Zn4As2IBr in I-4 was studied in r2SCAN+D3(BJ), where its static dielectric constant ε0 equals 13.4.